Calculated properties

[r2SCAN meta-GGA] K2NiF4-type Ca2SiO4, external pressure of 16 GPa: average electron effective mass = 0.58 m0
[PBEsol+D3] C18H16S2 [P21/c], external pressure of 4.5 GPa: average electron effective mass = 2.32 m0
[DFT (PBEsol)] SiC [P3m1], biaxially strained by -2% in the (11-20) plane: average electron effective mass = 0.35 m0 [experiment: unstrained SiC (α, wurtzite, P63mc): electron mass = 0.6 m_e]
[optPBE-vdW] C8H4N2O2 [P21/c]: average electron effective mass = 3.01 m0
[rVV10] N [P42/mnm], external pressure of 4 GPa: average electron effective mass = 0.90 m0
[vdW-DF-C09] LaLuO3 [P3m1], biaxially strained by -0.8% in the (11-20) plane: average electron effective mass = 1.12 m0
[DFT (PBEsol)] MgLa2HfO6 [R-3]: average electron effective mass = 2.19 m0
[r2SCAN+D3(BJ)] C16H10ZnN4S4 [C2]: average electron effective mass = 2.90 m0
[DFT (PBEsol)] K4NaLiB2P4 [Cm], at 2 GPa: average electron effective mass = 0.90 m0
[DFT-LDA] YScGaN3 [Imm2], external pressure of 7.5 GPa: average electron effective mass = 0.33 m0
[DFT (PBEsol)] FeGa3 [P42/mnm], +0.75% uniaxial strain along [100]: average electron effective mass = 0.90 m0
[DFT (PBEsol)] Cd2Sn2SiO8 [C2/m], external pressure of 5 GPa: average electron effective mass = 0.23 m0